Q: What does SevenNet-0 (machine-learned potential) give for MoCoNi2 (Pmmm, orthorhombic) (remark: not the ground state)?
A: The formation energy per atom is -0.05 eV atom⁻¹.

Task: estimate the DFT (PBE) result for CdC6 (P6/mmm, hexagonal).
Answer: formation energy per atom -0.03 eV atom⁻¹

Q: What does DFT (PBE) give for SC16 GaAs (Pa-3)?
A: The formation energy per atom is -0.21 eV atom⁻¹.
When GaAs (F-43m) is measured, the formation enthalpy is -71 kJ/mol, or -0.368 eV/atom (298 K).

Task: estimate the AM05 result for Sr2ZrTiO6 (Fm-3m) (remark: doubtful: it includes the strain energy of another functional's geometry).
Answer: formation energy per atom -3.34 eV atom⁻¹

Q: What does DFT (PBEsol) give for Cd5HgSe5Te (P3m1, trigonal)?
A: The formation energy per atom is -0.46 eV atom⁻¹.

Task: estimate the MACE-MPA-0 (machine-learned potential) result for CuCdC2O6 (R-3, rhombohedral).
Answer: formation energy per atom -1.33 eV atom⁻¹

Task: estimate the PET-OMat-S (machine-learned potential) result for H12CrN4Cl2I (C2/m).
Answer: formation energy per atom -0.67 eV atom⁻¹

Q: What does DFT (PBE) give for rock salt LaN (Fm-3m, cubic)?
A: The formation energy per atom is -1.30 eV atom⁻¹.
As measured, it has a formation enthalpy of -72 kcal/mol (298 K).

Task: estimate the DFT-LDA result for Zr5CN4 (R-3m) (remark: doubtful: it includes the strain energy of another functional's geometry).
Answer: formation energy per atom -2.14 eV atom⁻¹

Task: estimate the DFT (PBE) result for Pb2SiGe3 (P3m1).
Answer: formation energy per atom 0.24 eV atom⁻¹

Q: What does DFT-LDA give for FeCo2Ni (P4/mmm, tetragonal) (remark: doubtful: it includes the strain energy of another functional's geometry)?
A: The formation energy per atom is 0.01 eV atom⁻¹.

Task: estimate the DFT (PBEsol) result for Cu2GaAlO4 (P-3m1).
Answer: formation energy per atom -1.77 eV atom⁻¹

Task: estimate the PBE+D4 result for BAl2Sb2As (P3m1, trigonal).
Answer: formation energy per atom 0.28 eV atom⁻¹

Q: What does TPSS give for Pd5NiGe3 (Amm2, orthorhombic)?
A: The formation energy per atom is -0.53 eV atom⁻¹.

Task: estimate the RPBE result for TaNbO4 (Cmmm, orthorhombic) (remark: doubtful: it includes the strain energy of another functional's geometry).
Answer: formation energy per atom -2.38 eV atom⁻¹

Task: estimate the PBEsol+D3(BJ) result for Ga2Ge4O11 (P-1, triclinic) (remark: doubtful: it includes the strain energy of another functional's geometry).
Answer: formation energy per atom -1.66 eV atom⁻¹

Task: estimate the r2SCAN meta-GGA result for Rb2Ni3S4 (Fmmm, orthorhombic).
Answer: formation energy per atom -0.89 eV atom⁻¹

Q: What does RPBE give for TiSiO4 (Cmmm, orthorhombic)?
A: The formation energy per atom is -2.50 eV atom⁻¹.

Task: estimate the PBE+D3(BJ) result for TaZrS4 (P-6m2, hexagonal).
Answer: formation energy per atom -1.31 eV atom⁻¹

Q: What does DFT (PBEsol) give for PbRuO3Se (Amm2, orthorhombic)?
A: The formation energy per atom is -0.67 eV atom⁻¹.

Task: estimate the PET-OMat-S (machine-learned potential) result for Sn2PbSi (Pmm2).
Answer: formation energy per atom 0.23 eV atom⁻¹

Q: What does SevenNet-l3i5 (machine-learned potential) give for TiHfNb3Ru5 (Pm, monoclinic)?
A: The formation energy per atom is -0.41 eV atom⁻¹.

Task: estimate the PBE+U result for MgMnFe4O8 (F-43m, cubic).
Answer: formation energy per atom -1.98 eV atom⁻¹

Q: What does DFT (PBE) give for HfTi3Ge4Si4 (C2) (remark: doubtful: it includes the strain energy of another functional's geometry)?
A: The formation energy per atom is -0.46 eV atom⁻¹.

Task: estimate the PET-MAD-S 1.6 (machine-learned potential) result for Ga3AlN2P2 (Cm, monoclinic).
Answer: formation energy per atom -0.50 eV atom⁻¹

Task: estimate the r2SCAN+D3(BJ) result for HfZr2TaSe8 (C2/m, monoclinic).
Answer: formation energy per atom -1.38 eV atom⁻¹

Q: What does DFT-LDA give for CdScS2Cl (P2/m, monoclinic)?
A: The formation energy per atom is -1.23 eV atom⁻¹.

Q: What does r2SCAN+D3(BJ)-ATM give for Bi3Te2O (P-3m1, trigonal)?
A: The formation energy per atom is -0.31 eV atom⁻¹.

Task: estimate the PW91 result for SrPbHf2O6 (P4/mmm).
Answer: formation energy per atom -3.07 eV atom⁻¹

Task: estimate the DFT (PBE) result for Sn3SeTe2 (P-3m1).
Answer: formation energy per atom -0.33 eV atom⁻¹

Q: What does r2SCAN meta-GGA give for ZrGeO4 (P-421m) (remark: doubtful: it includes the strain energy of another functional's geometry)?
A: The formation energy per atom is -2.70 eV atom⁻¹.

Task: estimate the DFT (PBEsol) result for In2PAs (Pm, monoclinic).
Answer: formation energy per atom -0.19 eV atom⁻¹